Relaxed structures from a DFT study of an O vacancy near the interface of orthorhombic HfO2(100) on amorphous Al2O3

They can include metastable forms and reference structures, such as a clean host or a free molecule. Learned potentials proposed many of the starting structures, and made any amorphous part.

A reaction's end (Al54HHf50O180, charge +1), relaxed in r2SCAN:
285
Lattice="11.2608 0 0 0.0512 11.2991 0 0 0 24.4026" pbc="T T T"
O 6.175 1.582 0.103
O 7.079 3.956 0.069
O 3.612 8.158 0.109
O 7.46 8.695 0.122
O 4.492 10.731 0.093
O 1.39 3.409 0.171
O 4.659 4.467 0.231
O 8.58 6.112 0.158
O 10.045 10.061 0.367
O 8.911 2.178 0.47
O 11.079 6.462 0.532
O 1.809 10.961 0.54
Hf 6.4 11.05 0.934
Hf 4.125 6.372 1.047
Hf 1.896 1.664 1.132
Hf 8.821 4.257 1.138
Hf 11.051 8.338 1.207
Hf 1.064 5.071 1.415
Hf 9.831 0.631 1.541
Hf 5.516 3.031 1.457
Hf 7.508 7.205 1.496
Hf 3.241 9.7 1.456
O 3.759 1.8 1.826
O 8.145 10.898 1.967
O 10.592 4.018 2.066
O 1.533 8.551 2.063
O 5.894 6.152 2.219
O 9.419 7.911 2.405
O 0.424 1.152 2.491
O 2.8 5.63 2.521
O 5.084 10.18 2.463
O 7.294 3.409 2.56
O 6.046 1.204 2.682
O 3.853 7.966 2.714
O 1.624 3.387 2.768
O 8.334 5.656 2.777
O 10.551 10.233 2.828
O 0.391 6.349 3.131
O 7.083 8.509 3.123
O 2.651 10.877 3.143
O 9.364 1.755 3.218
O 4.874 3.921 3.235
Hf 4.329 0.649 3.699
Hf 8.777 9.636 3.677
Hf 11.1 2.895 3.759
Hf 6.568 5.119 3.84
Hf 2.108 7.407 3.765
Hf 7.519 1.846 4.059
Hf 3.054 4.081 4.098
Hf 9.838 6.358 4.059
Hf 5.302 8.633 4.073
Hf 0.803 10.865 4.085
O 3.146 2.01 4.62
O 0.93 8.818 4.64
O 7.678 11.067 4.617
O 9.942 4.318 4.656
O 5.412 6.581 4.69
O 0.135 1.301 5.119
O 2.391 5.827 5.12
O 9.165 8.096 5.074
O 4.66 10.377 5.11
O 6.894 3.548 5.182
O 5.76 1.314 5.332
O 1.281 3.554 5.377
O 8.043 5.827 5.359
O 3.525 8.107 5.351
O 10.311 10.347 5.395
O 8.775 2.035 5.83
O 11.045 6.559 5.822
O 6.558 8.83 5.82
O 2.05 11.055 5.847
O 4.29 4.291 5.85
Hf 1.924 1.8 6.373
Hf 8.694 4.089 6.38
Hf 4.194 6.358 6.375
Hf 10.949 8.614 6.36
Hf 6.474 10.878 6.351
Hf 9.931 0.629 6.696
Hf 5.46 2.879 6.714
Hf 0.946 5.14 6.7
Hf 7.716 7.409 6.693
Hf 3.239 9.672 6.717
O 6.034 6.24 7.245
O 3.752 1.703 7.272
O 10.511 3.977 7.288
O 1.508 8.55 7.282
O 8.278 10.764 7.273
O 0.455 1.124 7.727
O 2.719 5.655 7.698
O 9.486 7.94 7.744
O 7.232 3.422 7.763
O 5.037 10.181 7.785
O 6.126 1.154 7.974
O 1.589 3.387 8.008
O 8.402 5.662 7.969
O 3.881 7.93 7.96
O 10.611 10.168 7.992
O 9.358 1.763 8.473
O 4.881 3.968 8.482
O 0.366 6.264 8.457
O 7.145 8.484 8.472
O 2.685 10.746 8.51
Hf 4.367 0.602 8.992
Hf 11.044 2.879 9.002
Hf 6.578 5.162 8.985
Hf 2.102 7.374 8.962
Hf 8.824 9.686 9.016
Hf 3.066 4.019 9.32
Hf 9.82 6.385 9.324
Hf 0.813 10.78 9.274
Hf 7.543 1.894 9.365
Hf 5.34 8.584 9.368
O 5.32 6.532 9.807
O 3.144 1.962 9.867
O 0.898 8.751 9.909
O 7.687 11.133 9.898
O 9.991 4.359 9.977
O 2.393 5.739 10.21
O 0.139 1.215 10.282
O 6.934 3.615 10.366
O 9.218 8.116 10.403
O 7.992 5.896 10.526
O 4.694 10.36 10.501
O 5.698 1.384 10.622
O 3.478 8.074 10.613
O 10.293 10.384 10.613
O 1.27 3.484 10.674
O 6.638 8.858 11.046
O 8.805 2.071 11.133
O 4.273 4.233 11.195
O 11.014 6.605 11.214
O 2.024 10.887 11.193
Hf 1.872 1.587 11.451
Hf 8.572 4.198 11.634
Hf 4.055 6.277 11.552
Hf 10.987 8.687 11.609
Hf 6.525 10.906 11.616
Hf 0.787 5.041 11.88
Hf 7.779 7.422 11.928
Hf 9.981 0.705 12.029
Hf 3.38 9.572 12.047
Hf 5.336 2.777 12.16
O 5.859 6.612 12.361
O 10.383 4.09 12.637
O 8.411 10.714 12.576
O 3.409 1.93 12.673
O 2.34 5.964 12.687
O 1.421 8.557 12.808
O 0.425 1.613 12.883
O 7.099 3.428 12.964
O 6.114 0.964 13.117
O 8.308 5.751 13.108
O 9.532 8.116 13.134
O 3.829 7.764 13.33
O 10.872 10.314 13.252
H 6.546 9.22 13.601
O 7.089 8.351 13.733
O 9.425 1.905 13.844
O 1.373 3.869 13.813
Al 10.944 2.939 13.914
O 2.914 10.387 13.879
Al 2.102 7.148 14.029
Al 5.51 7.451 13.963
Al 9.18 9.798 13.967
Al 2.864 2.837 14.1
O 4.41 3.697 14.089
Al 1.206 9.87 14.204
Al 7.908 2.635 14.303
O 0.305 6.351 14.447
Al 6.42 0.206 14.705
Al 7.689 5.576 14.747
Al 10.092 7.305 14.71
O 5.921 5.896 14.831
Al 4.198 9.868 15.056
O 7.967 10.509 15.146
Al 4.436 5.002 15.224
O 2.779 5.764 15.283
O 1.692 8.387 15.291
O 6.992 1.704 15.412
O 8.144 4.014 15.4
Al 0.996 4.929 15.368
O 10.16 8.97 15.411
O 2.278 2.131 15.5
O 5.167 8.35 15.487
O 10.818 3.802 15.566
O 0.815 10.937 15.631
O 8.831 6.57 15.695
O 5.134 11.215 15.79
Al 1.651 0.933 16.507
O 3.239 9.936 16.559
Al 11.059 9.907 16.625
Al 9.399 3.869 16.674
Al 8.231 10.209 16.878
O 4.397 4.772 16.97
Al 6.073 8.065 17.008
Al 2.275 8.588 16.966
Al 7.318 1.908 17.103
O 1.188 5.209 17.196
O 9.066 2.228 17.287
O 7.815 8.555 17.264
O 6.615 6.379 17.421
O 9.811 10.781 17.446
Al 2.929 5.61 17.523
Al 4.369 10.994 17.481
Al 8.533 6.83 17.631
O 7.279 0.22 17.679
O 2.832 0.723 17.823
O 0.456 1.349 17.761
O 6.455 3.161 17.808
O 3.158 7.328 17.764
O 0.806 9.136 17.839
Al 5.92 4.777 17.897
O 5.338 9.372 17.907
O 9.027 5.034 17.951
O 10.302 7.156 18.204
Al 10.055 1.103 18.293
Al 0.21 5.84 18.55
O 5.075 0.297 18.992
Al 1.662 1.111 19.151
O 3.13 5.333 19.324
Al 0.066 8.306 19.294
Al 6.907 0.101 19.404
O 1.233 6.969 19.455
Al 5.017 9.193 19.599
O 1.697 2.86 19.728
O 5.847 4.886 19.656
O 7.974 6.77 19.689
O 10.19 2.152 19.778
O 10.835 4.761 19.785
Al 3.074 7.22 19.769
O 3.237 9.175 19.834
O 8.827 0.207 19.887
O 5.004 7.452 19.856
Al 9.029 5.128 19.952
O 0.549 11.156 19.958
O 9.799 8.871 20.124
O 6.826 1.607 20.338
O 4.461 2.817 20.33
O 8.096 3.705 20.306
Al 3.076 3.869 20.254
Al 6.3 6.41 20.316
O 6.451 9.984 20.328
Al 4.449 1.071 20.428
Al 0.117 3.228 20.41
O 2.769 0.558 20.488
Al 6.27 3.35 20.495
Al 8.599 1.994 20.612
Al 10.244 10.551 20.642
Al 2.065 10.216 20.728
O 0.834 8.913 20.959
Al 8.875 7.677 21.128
O 9.28 5.981 21.569
O 3.035 7.16 21.788
O 5.004 0.304 21.948
O 2.547 4.291 21.939
O 7.719 8.688 22.034
O 0.243 2.777 22.116
O 6.397 6.224 22.058
Al 6.326 10.271 22.08
O 6.225 3.483 22.294
O 8.731 2.052 22.379
O 0.472 6.331 22.433
Al 0.286 8.088 22.399
O 2.768 10.088 22.411
O 10.263 10.559 22.389
O 5.279 8.878 22.517
Al 2.134 5.892 22.635
Al 3.581 8.542 22.787
Al 1.813 2.989 22.914
O 9.838 7.978 22.9
Al 3.652 0.157 23.096
Al 6.554 7.755 23.088
Al 10.021 5.998 23.288
O 2.741 1.609 23.407
Al 7.303 2.463 23.414
Al 10.164 2.48 23.395
Al 6.022 4.954 23.39
Al 8.818 9.568 23.391
O 7.421 10.862 23.37
O 9.997 4.224 23.776
O 0.827 8.918 23.82
Al 0.271 10.665 23.794
O 11.116 1.123 24.224
O 5.881 6.665 24.309
O 2.412 5.836 24.363

A reaction's end (Al54HHf50O180, charge +1), relaxed in r2SCAN:
285
Lattice="11.2608 0 0 0.0512 11.2991 0 0 0 24.4026" pbc="T T T"
O 6.18 1.581 0.099
O 7.085 3.956 0.055
O 3.609 8.155 0.106
O 7.45 8.71 0.133
O 4.499 10.727 0.095
O 1.39 3.412 0.169
O 4.664 4.468 0.233
O 8.582 6.115 0.153
O 10.048 10.062 0.362
O 8.933 2.18 0.48
O 11.084 6.466 0.528
O 1.825 10.962 0.529
Hf 6.41 11.046 0.936
Hf 4.128 6.371 1.05
Hf 1.903 1.668 1.129
Hf 8.826 4.253 1.135
Hf 11.058 8.343 1.209
Hf 1.066 5.072 1.414
Hf 9.841 0.629 1.54
Hf 5.521 3.026 1.456
Hf 7.513 7.202 1.498
Hf 3.25 9.695 1.459
O 3.767 1.795 1.821
O 8.155 10.897 1.969
O 10.599 4.017 2.066
O 1.543 8.543 2.061
O 5.904 6.143 2.221
O 9.429 7.903 2.4
O 0.435 1.141 2.485
O 2.808 5.62 2.517
O 5.097 10.168 2.459
O 7.304 3.399 2.551
O 6.053 1.196 2.681
O 3.864 7.956 2.712
O 1.633 3.378 2.764
O 8.343 5.648 2.773
O 10.566 10.218 2.82
O 0.404 6.34 3.13
O 7.098 8.502 3.124
O 2.663 10.868 3.14
O 9.377 1.747 3.22
O 4.885 3.911 3.234
Hf 4.343 0.633 3.702
Hf 8.795 9.623 3.679
Hf 11.114 2.882 3.758
Hf 6.582 5.104 3.84
Hf 2.123 7.392 3.766
Hf 7.531 1.829 4.058
Hf 3.067 4.065 4.098
Hf 9.852 6.339 4.057
Hf 5.318 8.615 4.074
Hf 0.817 10.851 4.082
O 3.162 1.995 4.619
O 0.948 8.805 4.64
O 7.694 11.053 4.617
O 9.961 4.303 4.656
O 5.429 6.565 4.691
O 0.151 1.284 5.113
O 2.407 5.809 5.117
O 9.184 8.076 5.07
O 4.675 10.357 5.102
O 6.91 3.528 5.176
O 5.775 1.292 5.338
O 3.542 8.086 5.35
O 1.299 3.534 5.378
O 8.06 5.806 5.354
O 10.322 10.329 5.386
O 8.792 2.016 5.827
O 4.309 4.27 5.85
O 11.064 6.538 5.821
O 6.58 8.812 5.814
O 2.067 11.037 5.84
Hf 1.942 1.78 6.373
Hf 8.713 4.068 6.381
Hf 4.212 6.333 6.377
Hf 10.967 8.594 6.359
Hf 6.49 10.856 6.354
Hf 9.945 0.61 6.691
Hf 5.479 2.857 6.719
Hf 0.961 5.117 6.702
Hf 7.737 7.386 6.69
Hf 3.25 9.649 6.712
O 6.054 6.22 7.246
O 3.767 1.686 7.277
O 10.533 3.948 7.288
O 1.526 8.521 7.28
O 8.293 10.751 7.281
O 0.469 1.102 7.718
O 2.736 5.628 7.696
O 9.509 7.915 7.742
O 7.254 3.392 7.753
O 5.048 10.153 7.764
O 6.138 1.13 7.992
O 1.613 3.357 8.016
O 8.427 5.636 7.961
O 3.892 7.901 7.96
O 10.634 10.143 7.977
O 9.381 1.732 8.474
O 4.904 3.945 8.484
O 0.391 6.235 8.459
O 7.169 8.461 8.457
O 2.697 10.738 8.495
Hf 4.379 0.572 8.992
Hf 11.066 2.844 9.01
Hf 6.612 5.124 8.982
Hf 2.115 7.344 8.967
Hf 8.853 9.656 9.015
Hf 3.09 3.991 9.322
Hf 9.845 6.351 9.332
Hf 5.369 8.537 9.344
Hf 0.827 10.764 9.266
Hf 7.579 1.846 9.382
O 5.353 6.492 9.809
O 3.193 1.946 9.902
O 0.937 8.75 9.911
O 7.696 11.094 9.917
O 10.012 4.318 9.978
O 2.438 5.707 10.217
O 0.181 1.184 10.283
O 6.975 3.569 10.344
O 9.251 8.081 10.393
O 4.72 10.306 10.446
O 8.026 5.843 10.518
O 3.509 8.024 10.607
O 10.271 10.372 10.582
O 5.734 1.327 10.667
O 1.297 3.465 10.681
O 6.685 8.823 11.016
O 8.841 2.001 11.152
O 4.33 4.201 11.215
O 11.061 6.578 11.196
O 2.085 10.881 11.177
Hf 1.873 1.573 11.464
Hf 8.595 4.125 11.626
Hf 4.104 6.244 11.569
Hf 11.006 8.702 11.618
Hf 6.536 10.815 11.598
Hf 0.816 5.029 11.883
Hf 7.826 7.366 11.926
Hf 3.363 9.518 12
Hf 9.999 0.607 12.127
Hf 5.314 2.708 12.174
O 5.904 6.657 12.352
O 10.408 4.076 12.636
O 8.405 10.639 12.643
O 3.397 1.936 12.713
O 2.389 5.927 12.698
O 1.515 8.506 12.76
H 5.149 9.817 12.823
O 0.431 1.624 12.901
O 7.096 3.306 12.949
O 8.3 5.666 13.088
O 9.589 8.058 13.094
O 11.094 10.302 13.064
O 6 0.775 13.174
O 3.882 7.744 13.341
O 7.248 8.297 13.746
O 1.375 3.885 13.845
O 9.431 1.901 13.902
Al 10.952 2.944 13.927
Al 5.613 7.569 13.926
O 2.978 10.356 13.876
Al 2.148 7.147 14.009
Al 8.607 9.479 14.027
Al 2.868 2.863 14.13
O 4.417 3.717 14.119
Al 1.238 9.888 14.139
Al 7.928 2.664 14.343
O 0.331 6.375 14.448
Al 7.692 5.633 14.738
Al 10.126 7.327 14.695
Al 6.32 0.319 14.832
O 5.928 5.981 14.829
Al 4.455 5.063 15.207
Al 4.055 9.85 15.193
O 7.711 10.501 15.224
O 2.782 5.793 15.303
O 1.701 8.415 15.26
O 10.001 9.024 15.34
O 8.116 4.062 15.413
Al 0.988 4.951 15.371
O 5.203 8.478 15.442
O 6.934 1.8 15.457
O 2.262 2.13 15.507
O 10.801 3.834 15.573
O 0.801 10.943 15.582
O 8.865 6.584 15.694
O 4.988 11.249 15.8
Al 1.613 0.94 16.505
Al 10.956 9.956 16.526
Al 9.383 3.917 16.675
O 3.148 9.94 16.677
Al 8.149 10.256 16.92
O 4.405 4.815 16.957
Al 6.066 8.109 16.993
Al 2.162 8.581 16.983
Al 7.293 1.978 17.153
O 1.173 5.237 17.194
O 9.037 2.278 17.298
O 7.805 8.581 17.281
O 6.596 6.423 17.415
O 9.744 10.847 17.387
Al 2.92 5.636 17.491
Al 4.306 11.028 17.533
Al 8.513 6.851 17.637
O 7.213 0.284 17.704
O 3.124 7.357 17.745
O 2.799 0.777 17.834
O 0.418 1.356 17.75
O 0.67 9.148 17.77
O 6.409 3.192 17.891
Al 5.903 4.825 17.912
O 5.326 9.411 17.895
O 8.969 5.053 17.96
O 10.27 7.147 18.226
Al 10.02 1.131 18.292
Al 0.211 5.861 18.561
O 5.026 0.287 19.044
Al 1.622 1.14 19.155
O 3.1 5.361 19.304
Al 11.272 8.335 19.275
Al 6.877 0.13 19.434
O 1.215 7.024 19.433
Al 4.995 9.235 19.594
O 1.669 2.89 19.715
O 5.813 4.931 19.67
O 7.946 6.796 19.698
O 10.173 2.176 19.781
O 10.816 4.782 19.779
Al 3.055 7.25 19.755
O 4.979 7.491 19.848
O 3.208 9.209 19.816
O 8.809 0.233 19.87
Al 9.006 5.154 19.947
O 0.519 11.168 19.939
O 9.758 8.899 20.116
Al 3.054 3.896 20.237
O 4.436 2.837 20.32
O 8.075 3.728 20.304
Al 6.274 6.451 20.329
O 6.446 9.993 20.333
O 6.807 1.629 20.357
Al 0.098 3.254 20.416
O 2.721 0.589 20.504
Al 4.402 1.096 20.462
Al 6.247 3.376 20.473
Al 8.582 2.023 20.616
Al 10.222 10.57 20.641
Al 2.038 10.236 20.728
O 0.798 8.938 20.949
Al 8.857 7.692 21.134
O 9.267 5.994 21.566
O 3.013 7.178 21.776
O 2.533 4.304 21.929
O 4.982 0.311 21.958
O 7.704 8.698 22.044
O 0.236 2.784 22.115
O 6.377 6.245 22.065
Al 6.311 10.278 22.087
O 6.202 3.5 22.281
O 8.72 2.067 22.381
O 0.463 6.338 22.424
Al 0.278 8.095 22.39
O 2.755 10.094 22.405
O 10.249 10.578 22.387
O 5.264 8.885 22.518
Al 2.126 5.903 22.633
Al 3.566 8.548 22.788
Al 1.809 2.997 22.91
O 9.829 7.991 22.888
Al 3.636 0.154 23.116
Al 6.542 7.769 23.101
Al 10.015 6.003 23.286
O 2.742 1.621 23.404
Al 7.276 2.473 23.39
Al 10.16 2.482 23.4
Al 6.019 4.963 23.39
Al 8.812 9.578 23.392
O 7.417 10.87 23.366
O 9.999 4.229 23.772
O 0.824 8.921 23.81
Al 0.272 10.668 23.788
O 11.125 1.123 24.218
O 5.885 6.671 24.319
O 2.415 5.838 24.358

A reaction's end (Al54HHf50O180, charge +1), relaxed in r2SCAN:
285
Lattice="11.2608 0 0 0.0512 11.2991 0 0 0 24.4026" pbc="T T T"
O 6.169 1.58 0.098
O 7.078 3.951 0.056
O 3.602 8.154 0.11
O 7.45 8.7 0.13
O 4.49 10.728 0.092
O 1.38 3.409 0.166
O 4.658 4.468 0.234
O 8.578 6.106 0.16
O 10.041 10.06 0.364
O 8.921 2.173 0.48
O 11.077 6.463 0.535
O 1.813 10.96 0.536
Hf 6.4 11.047 0.937
Hf 1.894 1.666 1.127
Hf 8.819 4.246 1.137
Hf 4.121 6.37 1.051
Hf 11.05 8.342 1.212
Hf 1.06 5.068 1.415
Hf 9.832 0.625 1.539
Hf 5.512 3.025 1.455
Hf 7.506 7.198 1.497
Hf 3.241 9.696 1.458
O 3.759 1.795 1.819
O 8.146 10.893 1.969
O 10.592 4.016 2.067
O 1.534 8.544 2.067
O 5.893 6.145 2.223
O 9.421 7.9 2.404
O 0.425 1.142 2.486
O 2.8 5.621 2.522
O 5.088 10.168 2.458
O 7.293 3.399 2.553
O 6.046 1.195 2.679
O 3.853 7.958 2.718
O 1.626 3.378 2.763
O 8.334 5.646 2.776
O 10.557 10.216 2.822
O 0.396 6.34 3.135
O 7.088 8.5 3.124
O 2.654 10.869 3.14
O 9.368 1.747 3.219
O 4.875 3.911 3.234
Hf 4.332 0.636 3.7
Hf 8.783 9.624 3.677
Hf 11.104 2.884 3.756
Hf 6.571 5.107 3.84
Hf 2.113 7.394 3.77
Hf 7.522 1.832 4.056
Hf 3.057 4.069 4.098
Hf 9.841 6.345 4.056
Hf 5.309 8.617 4.075
Hf 0.808 10.852 4.08
O 3.148 1.999 4.613
O 0.943 8.808 4.646
O 7.685 11.056 4.616
O 9.949 4.306 4.652
O 5.417 6.566 4.695
O 0.141 1.286 5.111
O 2.396 5.814 5.125
O 9.174 8.082 5.074
O 4.665 10.36 5.1
O 6.9 3.532 5.177
O 5.765 1.297 5.332
O 1.287 3.541 5.377
O 8.049 5.812 5.354
O 3.537 8.085 5.363
O 10.315 10.332 5.388
O 8.783 2.021 5.826
O 4.298 4.276 5.849
O 11.05 6.544 5.823
O 6.571 8.816 5.814
O 2.058 11.041 5.838
Hf 1.928 1.783 6.367
Hf 8.704 4.073 6.373
Hf 4.207 6.335 6.385
Hf 10.956 8.601 6.364
Hf 6.481 10.862 6.351
Hf 9.936 0.613 6.689
Hf 5.47 2.861 6.715
Hf 0.952 5.128 6.699
Hf 7.731 7.396 6.69
Hf 3.239 9.654 6.713
O 6.049 6.223 7.247
O 3.755 1.701 7.262
O 10.519 3.962 7.281
O 1.517 8.518 7.284
O 8.287 10.755 7.276
O 0.456 1.115 7.717
O 2.727 5.633 7.708
O 9.502 7.922 7.747
O 7.249 3.397 7.759
O 5.037 10.161 7.757
O 6.125 1.139 7.981
O 1.583 3.372 8.013
O 8.424 5.647 7.959
O 3.879 7.91 7.992
O 10.629 10.153 7.986
O 9.367 1.737 8.473
O 4.892 3.956 8.476
O 0.384 6.253 8.462
O 7.164 8.473 8.456
O 2.681 10.75 8.483
Hf 4.362 0.584 8.983
Hf 11.035 2.867 9.009
Hf 6.625 5.112 8.97
Hf 2.098 7.368 8.98
Hf 8.834 9.676 9.025
Hf 3.065 3.998 9.292
Hf 9.837 6.363 9.329
Hf 0.82 10.803 9.269
Hf 7.566 1.834 9.387
Hf 5.37 8.567 9.354
O 5.376 6.495 9.799
O 3.144 1.964 9.855
O 0.958 8.786 9.924
O 7.663 11.093 9.906
O 9.964 4.331 9.952
O 2.426 5.725 10.233
O 0.168 1.225 10.28
O 6.948 3.566 10.369
O 9.261 8.089 10.404
O 4.701 10.313 10.413
O 8.004 5.857 10.528
O 5.692 1.329 10.641
O 10.271 10.395 10.584
O 1.289 3.534 10.716
O 3.544 8.04 10.683
O 6.681 8.828 11.017
O 8.831 2.027 11.144
O 4.324 4.186 11.167
O 11.118 6.599 11.193
O 2.091 10.941 11.175
Hf 1.859 1.632 11.453
Hf 4.158 6.18 11.475
Hf 8.616 4.148 11.633
Hf 11.013 8.731 11.616
Hf 6.471 10.83 11.654
Hf 0.908 5.125 11.948
Hf 7.82 7.403 11.931
Hf 3.394 9.592 11.994
Hf 9.966 0.631 12.126
Hf 5.377 2.715 12.131
O 5.774 6.79 12.422
O 10.469 4.138 12.618
O 8.38 10.649 12.637
O 3.433 1.962 12.657
O 2.537 6.069 12.751
O 1.504 8.581 12.825
O 0.418 1.642 12.899
O 7.102 3.384 12.951
O 6.099 0.91 13.149
O 8.284 5.691 13.079
O 9.621 8.052 13.073
O 11.004 10.318 13.086
O 3.824 8.186 13.771
O 7.318 8.282 13.753
O 9.412 1.954 13.862
Al 10.946 2.973 13.904
O 1.449 3.872 13.92
O 2.791 10.592 13.938
Al 5.653 7.656 14.008
Al 8.647 9.497 14.023
Al 2.926 2.836 14.116
O 4.425 3.737 14.142
Al 2.161 7.244 14.079
H 2.774 0.244 14.223
Al 1.09 9.868 14.186
Al 7.886 2.66 14.334
O 0.344 6.34 14.36
Al 7.692 5.636 14.739
Al 10.137 7.306 14.669
Al 6.328 0.267 14.781
O 5.937 5.992 14.823
Al 4.199 9.694 15.017
Al 4.463 5.1 15.208
O 7.771 10.509 15.229
O 2.41 1.707 15.257
O 2.789 5.855 15.341
O 1.492 8.412 15.325
O 9.996 8.989 15.348
O 6.926 1.762 15.446
O 8.109 4.057 15.406
Al 0.994 4.983 15.373
O 10.817 3.839 15.557
O 5.436 8.469 15.566
O 0.706 10.911 15.624
O 8.901 6.553 15.693
O 5.001 11.198 15.744
Al 1.607 0.85 16.483
O 3.226 9.829 16.511
Al 10.945 9.864 16.583
Al 9.386 3.91 16.655
Al 8.173 10.245 16.928
O 4.415 4.822 16.957
Al 2.169 8.584 16.982
Al 7.296 1.951 17.133
Al 6.152 8.089 17.1
O 1.181 5.22 17.196
O 9.049 2.261 17.255
O 6.657 6.387 17.44
O 7.875 8.573 17.357
O 9.77 10.821 17.431
Al 2.93 5.644 17.497
Al 4.328 10.936 17.453
Al 8.564 6.826 17.647
O 7.239 0.268 17.707
O 0.454 1.411 17.712
O 2.769 0.629 17.803
O 3.101 7.357 17.776
O 0.715 9.157 17.837
O 6.434 3.18 17.874
Al 5.92 4.806 17.91
O 5.337 9.385 17.941
O 9.027 5.034 17.965
Al 10.057 1.144 18.239
O 10.307 7.144 18.221
Al 0.215 5.833 18.576
O 5.021 0.295 18.983
Al 1.635 1.107 19.134
O 3.106 5.34 19.304
Al 11.297 8.312 19.31
Al 6.86 0.114 19.424
O 1.213 6.982 19.478
Al 4.983 9.213 19.626
O 1.673 2.859 19.705
O 5.82 4.912 19.668
O 7.966 6.766 19.713
O 10.16 2.141 19.754
O 10.825 4.753 19.8
Al 3.052 7.229 19.769
O 3.205 9.184 19.838
O 8.767 0.2 19.929
O 4.987 7.466 19.853
O 0.513 11.166 19.929
Al 9.016 5.125 19.971
O 9.774 8.873 20.132
Al 3.047 3.878 20.238
O 4.431 2.826 20.315
O 8.077 3.7 20.305
Al 6.286 6.428 20.331
O 6.417 9.996 20.346
Al 4.419 1.079 20.426
O 6.781 1.617 20.352
Al 0.094 3.209 20.403
O 2.734 0.57 20.483
Al 6.242 3.361 20.478
Al 8.568 1.983 20.611
Al 10.209 10.562 20.637
Al 2.038 10.23 20.729
O 0.81 8.931 20.963
Al 8.862 7.674 21.145
O 9.271 5.974 21.584
O 3.021 7.164 21.787
O 4.976 0.312 21.95
O 2.518 4.292 21.926
O 7.703 8.691 22.041
O 0.224 2.758 22.106
O 6.381 6.236 22.068
Al 6.303 10.283 22.093
O 6.194 3.496 22.282
O 8.709 2.057 22.379
O 0.461 6.337 22.436
Al 0.273 8.092 22.401
O 2.75 10.094 22.41
O 10.256 10.565 22.387
O 5.26 8.883 22.521
Al 2.122 5.893 22.635
Al 3.561 8.546 22.791
Al 1.793 2.987 22.907
O 9.825 7.982 22.9
Al 3.635 0.157 23.107
Al 6.539 7.766 23.098
Al 10.016 5.994 23.297
O 2.729 1.614 23.404
Al 7.268 2.469 23.389
Al 10.148 2.472 23.397
Al 6.014 4.96 23.391
Al 8.808 9.571 23.391
O 7.411 10.865 23.373
O 9.998 4.218 23.777
O 0.821 8.917 23.821
Al 0.267 10.664 23.79
O 11.116 1.119 24.22
O 5.878 6.669 24.319
O 2.41 5.832 24.361
